Computed values

r2SCAN+rVV10 run on C on B's site beside C on N's site in free-standing monolayer h-BN (remark: the conduction band edge is a weakly bound state; such values missed their lab check) finished: transition level below conduction band (+1/0) = 5.56 eV